Computed values

Hf(NMe2)4 adsorbed on bare CoSi2(111), ending in a Si-Co-Si trilayer, coverage 0.91 per nm², intact by rev-vdW-DF2 => min. d(N–Si), adsorbate N to surface Si 1.89 angstrom